Calculated properties

With DD-RSH-CAM + a hydrogenic model with r2SCAN's band mass, we obtain for As_Pb in rock-salt PbSe (remark: spin-orbit coupling matters here, and is left out; this method missed its lab check) a donor level (0/+) above E_v of 0.54 eV and a donor level (0/+) below E_c of 0.00 eV.
Calculations on Se on O's site in anatase TiO2 (I41/amd) with r2SCAN with HSE06 band edges (remark: the host's gap is unsure) yield a transition level (2+/4+) above E_v of 2.31 eV and a transition level (2+/4+) below E_c of 1.32 eV.
Experimentally, InP (F-43m) has a defect level below the conduction band of 0.63 eV (for Ti, donor, Ti4+/Ti3+, DLTS) and a defect level below the conduction band of 0.63 eV (for Ti, donor, substitutional, DLTS). With HISS, we obtain for Ti_In in ZB InP (spin magnetic moments of 0 and 1 μB in charge states +1 and 0, respectively) (remark: this method missed its lab check) a donor level (0/+) above E_v of 0.37 eV and a donor level (0/+) below E_c of 1.36 eV.
With HISS, we obtain for the (V_O–Mg_Hf) defect complex in ZrHfO₄ (Pc, no. 7) (2Hf+1Zr-coordinated O site (mean 2.11 Å), net spin polarization 1 μB in the +1 charge state and 0 μB in the 0 charge state) (remark: one charge is never the lowest (negative U); the host itself traps this carrier about as well; this method missed its lab check) a donor level (0/+) above E_v of 1.28 eV and a donor level (0/+) below E_c of 5.21 eV.
With DFT (r2SCAN), we obtain for the (Clᵢ–C_Si) defect complex in diamond cubic Si (Fd3̄m, no. 227) (μ_tot(q = 0) = 1 μB, μ_tot(q = -1) = 0 μB, q = 0 in a metastable atomic configuration) (remark: it has rearranged away from the named sites; this method missed its lab check) an acceptor level (-/0) above E_v of 0.75 eV and an acceptor level (-/0) below E_c of 0.02 eV.
Calculations on Zr_Nb in B-Nb₂O₅ (C2/c, no. 15) with DD-RSH-CAM (remark: less sure for a partly filled d or f shell; a charge may not be stable; this method missed its lab check) yield a donor level (0/+) above E_v of 1.57 eV and a donor level (0/+) below E_c of 3.24 eV.
Calculations on F_O in cubic Y₂O₃ (Ia3̄, no. 206) (μ_tot(q = 0) = 1 μB, μ_tot(q = -1) = 0 μB, q = -1 in a metastable atomic configuration) with HISS (remark: the host itself traps this carrier about as well; this method missed its lab check) yield an acceptor level (-/0) above E_v of 6.28 eV and an acceptor level (-/0) below E_c of 0.14 eV.
Calculations on the (V_O–Sb_Sn) defect complex in rutile SnO₂ (P4₂/mnm, no. 136) (ground-state configuration in each charge state) with DD-r2SCAN (remark: the pair may not be bound; its two charges lie on unlike sites or axes; not checked against measurements) yield a transition level (+/3+) above E_v of 2.22 eV, a pressure coefficient of the energy separation from the VBM up to the (+3/+1) level of -1 meV/GPa and a pressure derivative of the (+3/+1) level depth below the conduction-band minimum of 55 meV/GPa.
Calculations on K on Ga's site in zinc-blende GaSb (F-43m) with hybrid DFT (HSE06) (remark: an unsure finite-size correction; spin-orbit coupling matters here, and is left out; not converged with the cell's size) yield a transition level (2-/0) above E_v of 0.35 eV and a transition level (2-/0) below E_c of 0.53 eV.
With hybrid DFT (HSE06), we obtain for Agᵢ in alpha-Ga₂O₃ (remark: a lower state may be missing; less sure for a partly filled d or f shell; the host's gap may be too narrow; this method missed its lab check) a triple donor level (2+/3+) above E_v of 1.38 eV, a triple donor level (2+/3+) below E_c of 3.25 eV, a double donor level (+/2+) above E_v of 1.84 eV and a double donor level (+/2+) below E_c of 2.79 eV.
With r2SCAN with HSE06 band edges, we obtain for Cu_Al in Al₅Y₃O₁₂ garnet (site 16a, first coordination shell 6 × O, average site–O distance 1.92 Å) (remark: less sure for a partly filled d or f shell; the host's gap may be too narrow; this method missed its lab check) a donor level (0/+) above E_v of 0.98 eV, a donor level (0/+) below E_c of 5.27 eV, an acceptor level (-/0) above E_v of 3.04 eV, an acceptor level (-/0) below E_c of 3.21 eV, a double acceptor level (2-/-) above E_v of 5.09 eV and a double acceptor level (2-/-) below E_c of 1.17 eV.
With G0W0@r2SCAN + r2SCAN+rVV10 relaxation energies, we obtain for Siᵢ in tetragonal Al₂SbAs (P4̄m2, no. 115) (alloy with an ordered atomic arrangement) (remark: a lower state may be missing; spin-orbit coupling matters here, and is left out; not converged with the cell's size; not checked against measurements) a transition level (0/2+) above E_v of 1.00 eV.
With dielectric-dependent range-separated hybrid r2SCAN, we obtain for Pb substituting for N in free-standing single-layer h-BN (remark: such values missed their lab check) a double donor level (+/2+) above E_v of -0.12 eV, an ε(+2/+1) vs. vacuum of -7.96 eV, a donor level (0/+) above E_v of 2.72 eV, an ε(+1/0) vs. vacuum of -5.13 eV, an acceptor level (-/0) above E_v of 5.23 eV and an ε(0/-1) vs. vacuum of -2.61 eV.
With G0W0@r2SCAN + r2SCAN relaxation energies, we obtain for Ba on Al's site in zinc-blende AlP (F-43m) (remark: not converged with the cell's size; not checked against measurements) a donor level (0/+) above E_v of 0.92 eV and an acceptor level (-/0) above E_v of 1.49 eV.
Calculations on the (Zr_Al–Y_Al) defect complex in w-AlN (ground-state configuration in each charge state) with hybrid DFT (HSE06) (remark: not checked against measurements) yield a donor level (0/+) above E_v of 4.33 eV, a pressure coefficient of the energy separation from the VBM up to the (+1/0) level of 6 meV/GPa and a pressure derivative of the (+1/0) level depth below the conduction-band minimum of 38 meV/GPa.
Calculations on a substitutional copper impurity at the boron site in cubic BAs (No. 216) (spin magnetic moments of 2 and 1 μB in charge states 0 and -1, respectively) with hybrid DFT (HSE06) (remark: the spin is unsure) yield an acceptor level (-/0) above E_v of 0.43 eV and an acceptor level (-/0) below E_c of 1.40 eV.